Simulation summary

When the etch reaction ZnCl2(s) + 2 SMe2(g) → ZnCl2(SMe2)2(g) of bulk ZnCl2 (Pna21) is calculated with r2SCAN+rVV10, the net reaction energy per atom removed is -0.18 eV.

We ran ωB97M(2) with measured sublimation enthalpies on the reaction Ru(C2H5)Cp(CO)2(g) + 71/12 O3(g) → Ru(s) + 9 CO2(g) + 13/4 H2(g) + 7/4 H2O(g) (remark: the same calculation in ωB97M-V missed its lab check) and found that its enthalpy change of the reaction at 298 K is -48.76 eV.

We ran r2SCAN on HSE06 geometries on Ga-site Ag in monoclinic gallium sesquioxide (charge -1, spin 1/2, on the Ga site with 6 O at a mean 2.00 Å, about C1 symmetry, nucleus: O with 2 Ga at 1.80 Å and 1 Ag at 2.08 Å, 2.08 Å from the atom with the most spin) (remark: in a test radical the isotropic part was over 25% off the all-electron value) and found that its isotropic hyperfine parameter a for ¹⁷O is -83.1 MHz and its anisotropic ¹⁷O hyperfine coupling constant b (A∥ = a + 2b) is -16.5 MHz.

We ran PBE0-D3(BJ)//ωB97X-D3(BJ) on the gas-phase ion-pair formation e⁻ + PMe2(OiPr) → PMe2⁻ + OiPr⁺ (rearranged) + e⁻ (remark: not checked against measurements) and found that its thermodynamic threshold (T = 0 K) is 8.64 eV.